Simulation summary

| Formula | System | Method | Minimum B-Mo distance from the solute [Å] | Bader charge on the B solute atom [e] | Voronoi volume of the B solute [Å^3] |
|---|---|---|---|---|---|
| bcc Mo Σ19 (116)[1-10] symmetric tilt grain boundary containing B | optimal segregation site, A = 0.61 nm² per solute atom | r2SCAN | 2.28 | -1.09 | 11.4 |